Simulation summary

Formula & Symmetry & Theory & Result \\
\hline
triclinic YCoSn$_2$ & P-1, triclinic & r2SCAN & average Bader charge of Y 1.66 e; average Bader charge of Co -0.68 e; average Bader charge of Sn -0.49 e \\
BaPdTeO6 & P312 & r2SCAN & electron DOS mass m$_{de}$ 3.5 mₑ; effective density of states in the conduction band at room temperature 1.6e+20 cm⁻³; energy distance from the lowest conduction band to the next 0.50 eV; hole effective mass m$_h$* 4.4 mₑ; valence-band density-of-states effective mass 5.7 mₑ; effective density of states at the valence band edge at room temperature 3.4e+20 cm⁻³ \\
hexagonal Mn$_2$Cu$_3$Sb$_4$ & P6$_3$/mmc, hexagonal & r2SCAN & total spin moment (SOC included) 6.18 μB per formula unit \\
TiMo2Cr2 & Cmcm & r2SCAN & titanium 3d density of states at the Fermi energy per eV per titanium atom 0.81; molybdenum 4d density of states at the Fermi energy per eV per molybdenum atom 0.36; chromium 3d density of states at the Fermi energy per eV per chromium atom 0.71 \\